Calculations on CdI2-type VI2 (P-3m1) (calculated at 600 K) with r2SCAN+U+rVV10 yield a lattice thermal conductivity within one 100 nm grain (a) of 4.1 W/(m K), a lattice thermal conductivity within one 100 nm grain (b) of 4.1 W/(m K) and a lattice thermal conductivity within one 100 nm grain (c) of 0.35 W/(m K).
With r2SCAN+U, we obtain for Ba2Ni3O8 (C2/m) (at 600 K) a lattice thermal conductivity within one 100 nm grain (a) of 2.5 W/(m K), a lattice thermal conductivity within one 100 nm grain (b) of 3.5 W/(m K) and a lattice thermal conductivity within one 100 nm grain (c) of 4.4 W/(m K).
With r²SCAN, we obtain for triclinic NbCuO3F (P-1) (calculated at 600 K) a lattice thermal conductivity within one 100 nm grain (a) of 3.5 W/(m K), a lattice thermal conductivity within one 100 nm grain (b) of 2.3 W/(m K) and a lattice thermal conductivity within one 100 nm grain (c) of 3.6 W/(m K).
Calculations on AgCrHfS4 (Imma) (at 600 K) with r²SCAN yield a lattice thermal conductivity within one 100 nm grain (a) of 1.4 W/(m K), a lattice thermal conductivity within one 100 nm grain (b) of 1.3 W/(m K) and a lattice thermal conductivity within one 100 nm grain (c) of 0.82 W/(m K).
Calculations on monoclinic ordered Sr0.75Ca0.25SnO3 (Pm) (calculated at 600 K) with r²SCAN yield a lattice thermal conductivity within one 100 nm grain (a) of 2.2 W/(m K), a lattice thermal conductivity within one 100 nm grain (b) of 2.1 W/(m K) and a lattice thermal conductivity within one 100 nm grain (c) of 2.1 W/(m K).
Calculations on La6FeGe2S14 (P3) (at 300 K) with r²SCAN yield a lattice thermal conductivity within one 100 nm grain (a) of 0.57 W/(m K), a lattice thermal conductivity within one 100 nm grain (b) of 0.57 W/(m K) and a lattice thermal conductivity within one 100 nm grain (c) of 0.75 W/(m K).
With r2SCAN+U, we obtain for orthorhombic CrSbO4 (Cmmm) (calculated at 300 K) a lattice thermal conductivity within one 100 nm grain (a) of 20 W/(m K), a lattice thermal conductivity within one 100 nm grain (b) of 17 W/(m K) and a lattice thermal conductivity within one 100 nm grain (c) of 39 W/(m K).
Calculations on LaMn2SiN (Cmcm) (at 300 K) with r²SCAN yield a lattice thermal conductivity within one 100 nm grain (a) of 6.6 W/(m K), a lattice thermal conductivity within one 100 nm grain (b) of 4.6 W/(m K) and a lattice thermal conductivity within one 100 nm grain (c) of 6.4 W/(m K).
With r²SCAN, we obtain for orthorhombic Nb2O5 (P2_12_12_1) (calculated at 300 K) a lattice thermal conductivity within one 100 nm grain (a) of 2.6 W/(m K), a lattice thermal conductivity within one 100 nm grain (b) of 1.8 W/(m K) and a lattice thermal conductivity within one 100 nm grain (c) of 2.2 W/(m K).
Calculations on tetragonal ordered Ba0.25Sr2.75AlO4F (P422) (calculated at 300 K) with r²SCAN yield a lattice thermal conductivity within one 100 nm grain (a) of 1.6 W/(m K), a lattice thermal conductivity within one 100 nm grain (b) of 1.6 W/(m K) and a lattice thermal conductivity within one 100 nm grain (c) of 1.3 W/(m K).
Calculations on triclinic CoEr6Br10 (P-1) (calculated at 300 K) with r2SCAN+rVV10 yield a lattice thermal conductivity within one 100 nm grain (a) of 0.86 W/(m K), a lattice thermal conductivity within one 100 nm grain (b) of 0.67 W/(m K) and a lattice thermal conductivity within one 100 nm grain (c) of 0.63 W/(m K).
With r²SCAN, we obtain for tetragonal ordered ZnSn0.5Ge0.5As2 (I-4) (calculated at 600 K) a lattice thermal conductivity within one 100 nm grain (a) of 3.8 W/(m K), a lattice thermal conductivity within one 100 nm grain (b) of 3.8 W/(m K) and a lattice thermal conductivity within one 100 nm grain (c) of 3.7 W/(m K).
With r2SCAN+rVV10, we obtain for monoclinic SnAg2SrSe2S2 (C2) (calculated at 300 K) a lattice thermal conductivity within one 100 nm grain (a) of 0.46 W/(m K), a lattice thermal conductivity within one 100 nm grain (b) of 0.43 W/(m K) and a lattice thermal conductivity within one 100 nm grain (c) of 0.62 W/(m K).
With r2SCAN+U, we obtain for monoclinic MoLuO4 (C2/c) (calculated at 600 K) a lattice thermal conductivity within one 100 nm grain (a) of 2.9 W/(m K), a lattice thermal conductivity within one 100 nm grain (b) of 2.2 W/(m K) and a lattice thermal conductivity within one 100 nm grain (c) of 2.8 W/(m K).
With r²SCAN, we obtain for trigonal Ir2CaP2 (P3_221) (calculated at 300 K) a lattice thermal conductivity within one 100 nm grain (a) of 2.3 W/(m K), a lattice thermal conductivity within one 100 nm grain (b) of 2.3 W/(m K) and a lattice thermal conductivity within one 100 nm grain (c) of 4.2 W/(m K).
Calculations on hexagonal Cu6GeMoS8 (P6_3mc) (calculated at 600 K) with r²SCAN yield a lattice thermal conductivity within one 100 nm grain (a) of 1.8 W/(m K), a lattice thermal conductivity within one 100 nm grain (b) of 1.8 W/(m K) and a lattice thermal conductivity within one 100 nm grain (c) of 1.5 W/(m K).